Calculated properties

compound, system, method, remark, result
wurtzite Al0.67Sc0.33N doped with 12.5% Lu on the cation sites, "fully relaxed Al26Sc16Lu6N48 supercell, one special quasi-random structure", r2SCAN+rVV10, this method missed its lab check, high-frequency relative permittivity ε∞ perpendicular to c 5.26; optical dielectric constant along the c-axis 5.52
SiHF2* → SiHF* + F* on Rh(111), -, harmonic transition-state theory on optB88-vdW//rev-vdW-DF2, the same calculation in rev-vdW-DF2 missed its lab check on barriers, "log10 of the forward rate constant in s⁻¹ at 200 °C -0.8; log10 of the forward rate constant in s⁻¹ at 300 °C 1.5; log10 of the forward rate constant in s⁻¹ at 400 °C 3.2; log10 of the reverse rate coefficient in s⁻¹ per surface site at 300 °C, for unit coverages of the reacting species 10.1"
"strontium-doped ZrO2 in the polar Pca2_1 phase, Sr on 3.12% of cation sites with compensating V_O on 1.56% of O sites", "(001) film, +1% biaxial strain, Zr31SrO63 SQS cell, homogeneous polarization switching via the tetragonal phase", DFT (LDA), the same calculation in r2SCAN+rVV10 missed its lab check; the tetragonal structure is distorted; real films switch at far lower fields, "intrinsic coercive field from the maximum slope of the switching path, forward 9.9 MV/cm; intrinsic coercive field from the maximum slope of the switching path, backward 5.7 MV/cm"
Cl_O in amorphous In-Ga-Zn-O (In:Ga:Zn = 5:1:6), "threefold O site in the pristine host, with Ga at 1.82 Å and In at 2.13 and 2.19 Å", HISS, a learned potential made the glass; not checked against measurements; one site in one model, "V_O filling energy per ½Cl2 (charge 0 vacant, +1 occupied, εF at the CBM, negative if energy is released) -2.31 eV; V_O filling energy per ½Cl2 (charge +2 vacant, +1 occupied, εF at the CBM, negative if energy is released) -1.78 eV"
gas-phase proton-transfer reaction GeCl4 + HCOOH → GeCl3OCHO + HCl, -, ωB97X-D3(BJ), -, r(Ge–Cl) of the reacting bond in the first reactant 2.11 Å; Mayer bond order of the first reactant's reacting germanium–chlorine bond 1.12; Ge partial charge in the first reactant (Hirshfeld scheme) 0.42 e; length of the reacting H–O bond in the second reactant 0.97 Å; MBO(H–O) for the reacting bond in the second reactant 0.95
gaseous WCl2(NH2), name: amidodichlorotungsten, r2SCAN-D4//ωB97X-D3(BJ), "the doublet is spin-contaminated, so the true gap may differ much", doublet-state electronic energy with respect to the quartet state 0.37 eV
Ni(CH2CHCH2)2* → Ni(CH2CHCH2)(CH2CHCH)* + H* on the Si-terminated NiSi2(111) surface, -, harmonic transition-state theory on r2SCAN+rVV10//rev-vdW-DF2, the same calculation in rev-vdW-DF2 missed its lab check on barriers, "log10 of the forward rate constant in s⁻¹ at 200 °C 0.0; log10 of the forward rate constant in s⁻¹ at 300 °C 2.3; log10 of the forward rate constant in s⁻¹ at 400 °C 3.9; log10 of the reverse rate coefficient in s⁻¹ per surface site at 300 °C, for unit coverages of the reacting species 1.6; log₁₀ of the surface reaction probability per collision from the gas phase at 300 °C 0.0"
free-standing (010) slab of polar orthorhombic (Pca21) HfO2 with 4 cation layers, "polar direction c, at the film's own equilibrium in-plane lattice, areas of the bulk-truncated cell, no surface passivation", HSE06 on r2SCAN+rVV10 geometries, not checked against measurements, γ_surf (mean of both faces) 1.88 J m-2; excess energy over the monoclinic bulk crystal (space group P21/c) 844.0 meV per cation; parent-crystal ΔE vs. bulk monoclinic (P21/c) 72.4 meV per cation; absolute value of the vacuum-level discontinuity across the film 0.00 eV